According to r2SCAN on r2SCAN+rVV10 geometries, reacted Cl2 (split into CH3Cl (with CH3 from the slab, with no bond to the surface) and Cl (on Si)) on α-cristobalite SiO2 (101) with a trimethylsiloxy grafting density of 2.4 nm⁻² and a surface OH density of 2.4 nm⁻² (θ = 0.61 nm⁻²) (remark: one of several forms of this termination; other products may be lower) has a shift of the vacuum level by the adsorbate (relative to the adsorbate-free surface) of 0.21 eV. At the r2SCAN on r2SCAN+rVV10 geometries level, reacted SiMe3F (split into C2H6FSi (on Al and O) and CH3 (on Al)) on bare alpha-Al2O3 (0001) (θ = 0.73 nm⁻²) (remark: other products may be lower) shows a shift of the vacuum level by the adsorbate (relative to the adsorbate-free surface) of -0.14 eV. At the r2SCAN on r2SCAN+rVV10 geometries level, the adsorbed product of the step Si-H* + HfCp(NMe2)3 → Si-Hf(C5H5)(NMe2)2* + HNMe2 on (2×1)-reconstructed Si(100) surface with each dimer atom capped by one H (θ = 0.85 nm⁻²) (remark: the product may have lower forms) shows a shift of the vacuum level by the adsorbate (relative to the adsorbate-free surface) of -0.93 eV. According to r2SCAN on r2SCAN+rVV10 geometries, reacted SiH2(NHtBu)2 (split into C4H12NSi (on Hf and O) and C4H10N (on Hf)) on HfO2(-111) (monoclinic, clean surface) (θ = 0.76 nm⁻²) (remark: other products may be lower) has a shift of the vacuum level by the adsorbate (relative to the adsorbate-free surface) of -1.04 eV. At the r2SCAN on r2SCAN+rVV10 geometries level, intact adsorbed Zr(NMe2)4 on pristine surface of amorphous InGaZnO4 (θ = 0.86 nm⁻²) (remark: one small patch, and a learned potential made the glass; partly dissociated, with a bond stretched by over 18%) shows a shift of the vacuum level by the adsorbate (relative to the adsorbate-free surface) of -1.56 eV. According to r2SCAN on r2SCAN+rVV10 geometries, intact adsorbed HCOOH on clean MgO(100) (θ = 0.71 nm⁻²) (remark: at best metastable, as a reacted form is lower) has a shift of the vacuum level by the adsorbate (relative to the adsorbate-free surface) of 0.40 eV. According to r2SCAN on r2SCAN+rVV10 geometries, reacted acetylacetone (enol) (split into C5H7O2 (with no bond to the surface) and H (on N)) on β-Si3N4(0001) surface with 6.0 NH2 and 6.0 NH groups per nm² (θ = 0.67 nm⁻²) (remark: other products may be lower) has a shift of the vacuum level by the adsorbate (relative to the adsorbate-free surface) of 0.52 eV. At the r2SCAN on r2SCAN+rVV10 geometries level, the adsorbed product of the step SiMe3(NMe2) → SiMe3* + NMe2* on bare hexagonal La2O3(0001) (coverage 0.83 per nm²) (remark: the product may have lower forms) shows a shift of the vacuum level by the adsorbate (relative to the adsorbate-free surface) of -0.24 eV.